Simulation summary

Compound & Symmetry & Case & Method & Remark & Isotropic ⁶⁹Ga hyperfine coupling a [MHz] & Axial ⁶⁹Ga hyperfine coupling b (A∥ = a + 2b) [MHz] \\
\hline
wurtzite GaN & P63mc & Na on Ga's site, charge -1, spin 1/2, about Cs symmetry, nucleus: Ga with 4 N at 1.93 to 1.95 Å, 1.95 Å from the atom with the most spin & HSE06 & the isotropic part lacks core polarization & -91.4 & 2.49 \\